Calculated properties

triclinic NaCuSc₂Cl₈ [P1̄]; r2SCAN+rVV10; electron effective mass: 2.00 m_e